Simulation summary

barium palladium oxide (BaPdO₃) (P6₃mc), (11-20) facet, 11.3 Å film by HISS → electron affinity 2.95 eV
Ta-Co-Al compound TaCo₄Al₃ (I4/mmm), (100) facet, 10.2 Å film by HSE12 (remark: doubtful: it includes the strain energy of another functional's geometry) → surface energy σ 1.95 J/m2
Ag-Cu compound Ag₆Cu (I4/mmm), Ag-site Au (site 1 of 3), 1 in 30 by PBEsol → DOS within ~0.4 eV of E_F 0.265 states/eV per atom
Ir-Zn-Al compound Ir₂ZnAl (P4/mmm) by PBEsol → volume 13.3 Å³ per atom
Sr-Ru-Ga compound Sr₂RuGa₆ (P-3), Ga-site Zn, 1 in 18 by PET-OMat-S (machine-learned potential) → ΔE_sub 0.30 eV
HgS₃Te₂Zn₄ (Cm) by PET-OMat-S (machine-learned potential) → Hill shear modulus 23.75 GPa, aggregate Young's modulus Y (VRH) 61.84 GPa, ν_VRH 0.302, polycrystalline P-wave velocity 3.925 km s⁻¹, aggregate shear-wave velocity V_S 2.090 km s⁻¹, Debye temperature from elastic constants 238.3 K
MnNb5Ge2 (P-4m2) by PET-OMat-S (machine-learned potential) → Hill shear modulus 72.11 GPa, aggregate Young's modulus Y (VRH) 188.6 GPa, ω_max(Γ) of the simulation cell 266.4 1/cm, ΔH_mix relative to Mn₃Ge (Pm-3n) and Nb₃Ge (Pm-3n) 30.58 meV/atom, ν_VRH 0.308, polycrystalline P-wave velocity 5.547 km s⁻¹
barium lanthanum cobalt oxide (BaLaCo₂O₅) (P4/mmm) by SevenNet-l3i5 (machine-learned potential) → volume 13.7 Å³ per atom